Calculated properties

Task: estimate the RPBE result for GeTe (R3m) (polar rhombohedral structure, in uniaxial strain normal to (10-10), lateral lattice held) (remark: not checked against measurements; the functionals may not fail in the same way; the crystal gives way abruptly).
Answer: uniaxial-strain ideal strength σ_ideal at the first Cauchy stress maximum 1.65 GPa and critical engineering strain ε_c at peak tensile stress 3.4 %

Task: estimate the r2SCAN meta-GGA result for niobium(III) nitride (Fm-3m, no. 225) (under uniaxial strain perpendicular to (110), in-plane lattice parameters fixed) (remark: not checked against measurements; in r2SCAN the structure is unstable, or nearly so, even before it's strained; earlier instabilities weren't tested).
Answer: uniaxial-strain ideal strength σ_ideal at the first Cauchy stress maximum 49.7 GPa, critical engineering strain ε_c at peak tensile stress 39 % and theoretical strength as a fraction of the constrained modulus 0.103

Q: What does r2SCAN meta-GGA give for zirconium(III) nitride (Fm-3m, no. 225) (under uniaxial strain perpendicular to (100), in-plane lattice parameters fixed) (remark: not checked against measurements; in r2SCAN an instability sets in before the peak)?
A: The uniaxial-strain ideal strength σ_ideal at the first Cauchy stress maximum is 32.7 GPa, the critical engineering strain ε_c at peak tensile stress is 15 % and the theoretical strength as a fraction of the constrained modulus is 0.060.

Q: What does r2SCAN meta-GGA give for platinum dialuminide (Fm-3m, no. 225) (fluorite type, uniaxial deformation normal to (111), transverse strains held at zero) (remark: not checked against measurements)?
A: The uniaxial-strain ideal strength σ_ideal at the first Cauchy stress maximum is 22.7 GPa, the critical engineering strain ε_c at peak tensile stress is 21 % and the theoretical strength as a fraction of the constrained modulus is 0.109.

Task: estimate the r2SCAN meta-GGA result for boron monoarsenide (F-43m, no. 216) (under uniaxial strain perpendicular to (110), in-plane lattice parameters fixed) (remark: not checked against measurements).
Answer: uniaxial-strain ideal strength σ_ideal at the first Cauchy stress maximum 33.7 GPa, critical engineering strain ε_c at peak tensile stress 24 % and theoretical strength as a fraction of the constrained modulus 0.101